Computed values

When an unsupported 8-cation-layer Hf0.5Zr0.5O2 (100) slab cleaved from the tetragonal P42/nmc phase (indexed with a = 3.6 Å, b = 3.6 Å, c = 5.2 Å, Hf and Zr on alternating planes, each surface with 1 NH in place of O per 37 Å²) is calculated with r2SCAN+rVV10 (remark: not checked against measurements; it may have no barrier to the lower form; sensitive to the arrangement of H; only metastable; the k-mesh can miss a band edge), the χ (bulk CBM, two-surface average) is 1.77 eV.
When a free-standing (101) film of 5 cation layers cut from tetragonal (P42/nmc) HfO2 (indexed on a 3.6 × 3.6 × 5.2 Å cell, with 4 × (O replaced by 2 F) on each face per 45 Å² cell) is calculated with one-shot HSE06 on r2SCAN+rVV10 orbitals and geometries (remark: not checked against measurements; it may have no barrier to the lower form; only metastable; the k-mesh can miss a band edge), the χ (bulk CBM, two-surface average) is 2.65 eV.